{"compound": "CsRhTe2", "space_group": "R-3m, No. 166", "method": "r²SCAN", "hole mass (harmonic mean over directions) [m_e]": 0.741}
{"compound": "AgCaAsS4", "space_group": "I-4", "method": "r²SCAN", "hole mass (harmonic mean over directions) [m_e]": 2.045}
{"compound": "Pb2BO3Br", "space_group": "P321", "method": "GGA-PBEsol", "hole mass (harmonic mean over directions) [m_e]": 1.069, "shear modulus (Hill average) [GPa]": 15.17, "Young's modulus (Hill average) [GPa]": 39.46, "elastic constant C11 [GPa]": 72.12, "elastic constant C12 [GPa]": 41.54}
{"compound": "Na2AcYS4", "space_group": "P2/m, No. 10", "method": "r2SCAN+SOC", "hole mass (harmonic mean over directions) [m_e]": 0.778}